Calculations on an N atom (bonded to 5 Ti at 1.98 to 2.29 Å; 1.9 Å from the defect's centre; 0.7 Å into the electrode from the electrode's outer plane that the polarization points towards) at interstitial H (2.6 Å into the electrode from the electrode's outer plane that the polarization points towards) in a stack of TiN(111)/orthorhombic Hf0.5Zr0.5O2/TiN(111) stack with 5.6 additional O atoms per nm² with PBEsol ΔSCF on r2SCAN geometries (remark: atoms' shifts narrowly missed their lab check; one small model of the interface; the oxide has a head-to-head domain wall) yield a ΔBE (N 1s, same atom, with defect minus without) of -0.42 eV, a N 1s ΔBE, initial-state part (with defect minus without, same atom) of -0.22 eV and a final-state (screening) contribution to the N 1s binding energy shift relative to the same atom in the defect-free structure of -0.20 eV. Calculations on a surface Rh atom (bonded to 9 Rh, and to I of the adsorbate; level with the adsorbate-free surface's top heavy atom; one of 9 alike) beside reacted SiI4 (split into ISi (on Rh) and 3 × I (on Rh)) on clean Rh(111) surface (coverage = 1.01/nm2) with PBEsol ΔSCF on r2SCAN+rVV10 geometries (remark: its lab check passed, but had no case like this; other products may be lower) yield a Rh 3d5/2 core-level binding energy (CLBE, Fermi-level reference, aligned to one measured peak) of 306.89 eV and a Rh 3d5/2 relative binding energy (substrate line set to zero) of -0.33 eV. With HSE06, we obtain for Co_Ge in zinc-blende Ge0.5Si0.5 (remark: less sure for a partly filled d or f shell; a charge may not be stable; this method missed its lab check) a (2-/-) defect level above the top of the valence band of 0.88 eV and a (2-/-) defect level below the bottom of the conduction band of 0.22 eV. With HSE06-D3(BJ)//r2SCAN+rVV10, we obtain for the reaction O-H* + SiMe2(NMe2)2 → O-SiMe2(NMe2)* + HNMe2 (SiMe2(NMe2)2 = bis(dimethylamino)dimethylsilane) on model SiOCH: methylated a-SiO2, 2.8 Si-CH3 nm⁻², 1.4 OH nm⁻² (1.45 nm² supercell) (remark: not checked against measurements; one patch of a glass that a learned potential made; the slab may have a lower form) a reaction energy before product desorption, relative to the separated reactants of -1.64 eV, an overall reaction energy, separated reactants to separated products of -1.18 eV and a desorption energy of the gaseous by-product of 0.47 eV. With B3LYP-D4/C-PCM with no outer waters, we obtain for [HfCl(OH)5]2- in aqueous media (octahedral, spin multiplicity 1) a highest normal-mode frequency (harmonic) of 3841 1/cm. With ωB97M-V//r2SCAN+rVV10, we obtain for SiMeCl3 adsorbed on bare anatase TiO2(101) (coverage 0.86 per nm², reacted: split into SiCH3Cl2 (on O and Ti) and Cl (on Ti), 1 Si-Cl bond opened) (remark: not checked against measurements; other products may be lower) a reactive adsorption energy from the gas (negative if exothermic) of -1.81 eV. Calculations on the reaction W(CO)6 → W(CO)5* + CO* (dissociative adsorption) on bare Mo(110) (1.12 nm² cell) with r2SCAN+rVV10 (remark: not checked against measurements) yield an E_ads of the unreacted molecule (negative = bound) of -5.32 eV, a product energy referenced to the separated reactants of -5.76 eV and a product energy referenced to the separated reactants, at the energetically preferred site found of -6.40 eV. With ωB97X-D3(BJ), we obtain for gaseous Zr(OMe)⁺ (triplet, cation of: methoxozirconium) a d(Zr–O) of 1.816 Å.